Q: What does HSE06 on r²SCAN geometries give for an O atom (bonded to 1 In, 1 Ga and 1 Zn; 3.23 Å from the defect) at interstitial H (charge +1; as a hydroxyl; nearest metals Ga at 2.3 Å, Ga at 2.3 Å, Zn at 2.5 Å, In at 2.9 Å and In at 3.0 Å) in amorphous InGaZnO₄ with a low mass density of 5.53 g cm⁻³ (remark: such values missed their lab check; a learned potential made the glass; includes a lasting rearrangement of the glass)?
A: The nuclear quadrupole coupling constant C_Q of ¹⁷O is 5.45 MHz.

Task: estimate the HSE06 (partly with r²SCAN force constants) + T-matrix and Boltzmann transport result for a P interstitial in 4H-carborundum (4H polytype, charge +3, no free-carrier scattering, 1e20 defects/cm³, averaged over directions) (remark: the same calculation in r2SCAN missed its lab check on dopants that give free carriers; the defect's scattering is probably a little low; from a small supercell, whose images affect the defect strongly).
Answer: reduction in lattice thermal conductivity at 300 K 44 % and additional thermal resistivity at 300 K 1.6 m K/kW

Task: estimate the r²SCAN+rVV10 result for wurtzite-structure AlN containing 8.33 at.% magnesium and 8.33 at.% zirconium relative to total cations ((0001) film at -1% biaxial strain, one quasi-random Al40Mg4Zr4N48 cell).
Answer: average volume per cation 21.56 Å^3, c/a 1.604, ū (cell-averaged internal parameter) 0.3829 and half the trace of the in-plane stress tensor (tensile positive) -4.3 GPa

Q: What does r2SCAN give for an In atom (bonded to 5 O; 3.98 Å from the defect) at an O vacancy holding one H (charge +1; as H on metal; the missing O was bonded to 1 In and 2 Ga; nearest metals Ga at 2.1 Å, In at 2.3 Å, Ga at 2.7 Å, Ga at 3.3 Å and In at 3.5 Å) in amorphous In-Ga oxide (In:Ga = 3:1) (remark: such values missed their lab check, which had only other elements; a learned potential made the glass)?
A: The ¹¹⁵In C_Q is -263 MHz and the EFG asymmetry parameter η is 0.71.

Q: What does r²SCAN + Landauer transport give for the Σ17 (410)[001] symmetric tilt grain boundary in bcc W (remark: this method missed its lab check)?
A: The ASR (area-specific resistance) is 1.10 fΩ m², the mean electron reflection probability is 49.2 % and the area-normalised Landauer conductance, G/A is 0.4456 ×10¹⁵ S/m².

Q: What does HSE06 give for a Si dangling bond (backed by two O and one Si) near the interface of SiO2 on Si(111) (1.4 Å into the amorphous SiO2 from interface 1) (remark: one site in one model; this method missed its lab check)?
A: The +1/0 trap level above the silicon valence band edge is 0.64 eV.

Task: estimate the LDA on r²SCAN geometries result for shear displacement by [100] across the (001) plane in tin(IV) oxide (SnO₂) (P4₂/mnm, No. 136) (between atomic planes 1.60 Å apart) (remark: not checked against measurements).
Answer: unstable stacking energy, atoms relaxed only perpendicular to the fault plane 4546 mJ/m²

Q: What does harmonic transition-state theory on rev-vdW-DF2 give for the reaction Al(N(CH3)2)* + H* → Al* + HN(CH3)2* on Al-terminated γ-TiAl(110) (remark: this method missed its lab check on barriers)?
A: The log₁₀(k1/s⁻¹), forward step, per site with θ = 1 for each adsorbed reactant, T = 200 °C is -3.2, the log₁₀(k1/s⁻¹), forward step, per site with θ = 1 for each adsorbed reactant, T = 300 °C is -0.2, the log₁₀(k1/s⁻¹), forward step, per site with θ = 1 for each adsorbed reactant, T = 400 °C is 1.9 and the log10 of the reverse rate coefficient in s⁻¹ per surface site at 300 °C, for unit coverages of the reacting species is 7.4.

Q: What does r²SCAN + Landauer transport give for the Σ9 (114)[1-10] symmetric tilt grain boundary in rock-salt HfN (remark: this method missed its lab check on pure metals' clean boundaries; may not be converged)?
A: The spin-up specific resistance is 4.76 fΩ m² and the spin-down channel area-specific resistance is 4.93 fΩ m².

Task: estimate the rev-vdW-DF2 result for Si-terminated IrSi(011) with one Si atom in the surface plane replaced by F (axes b < a < c, F relaxes off the site) (remark: metastable, as a structure with a displaced host atom lies lower).
Answer: signed vertical distance of F above the clean slab's top atoms 0.48 Å, off-site displacement of F 0.84 Å, minimum F–Ir interatomic distance 2.16 Å, net charge on fluorine (Bader partitioning) -0.62 e and max. host atom displacement 0.28 Å

Task: estimate the r2SCAN result for the structure consisting of two bcc W(110) leads separated by 4 monolayers of bcc Mo(110) (listed from the bottom up, strained by up to 0.4%, close-packed rows parallel) (remark: this method missed its lab check; an idealized interface).
Answer: Dupré work of adhesion of the Mo/upper W interface 6.57 J m⁻²

Q: What does PBEsol give for a 4-atom Ru cluster on bare β-Si3N4(0001) (lowest form found, unreacted with the surface) (remark: the same calculation in r2SCAN+rVV10 missed its lab check; an atom lies within the surface; the surface is metastable, as it has a lower form)?
A: The single-atom removal energy, referenced to an isolated adatom on the surface is -0.15 eV.

Task: estimate the PBEsol result for the close-packed B-type step (triangular microfacet) on the (111) surface of cobalt disilicide (CoSi₂) (fluorite structure, unreconstructed, terrace ending in a whole Si-Co-Si layer, one layer high, from the vicinal (553) surface with terraces 14.1 Å wide, second lowest-energy edge termination in PBEsol at midway chemical potentials, whose least coordinated atom is Si with 4 neighbours, with 1 more Si atom per period than the crystal and its terraces would have, mean over the Co atoms with 7 neighbours within 2.76 Å).
Answer: outward relaxation perpendicular to the vicinal surface relative to the bulk-terminated position 0.02 Å, average bond length change relative to bulk -0.3 % and occupied d-band center relative to the Fermi level -2.16 eV

Task: estimate the PBE0-D3(BJ)/SMD//B3LYP-D4 with 12 explicit outer waters result for the aqueous equilibrium [PO3(OH)]²⁻ ⇌ [PO4]³⁻ + H⁺ (remark: the same calculation in ωB97M-V/SMD missed its lab check; the method's mean absolute error on like measurements is 2.2 log units).
Answer: pKa (25 °C) 10.1

Task: estimate the rev-vdW-DF2 result for the bond scission of adsorbed AlHCl₂ that gives AlCl₂* and H* on ruthenium (0001) (remark: this method puts whole depositions too far uphill).
Answer: reaction energy for separately adsorbed reactants and products 0.03 eV

Q: What does ωB97M-V//ωB97X-D3(BJ) give for the gas-phase reaction e + AlH(OH) → OH⁺ + AlH + 2e (remark: not checked against measurements)?
A: The 0 K thermochemical threshold energy is 16.84 eV.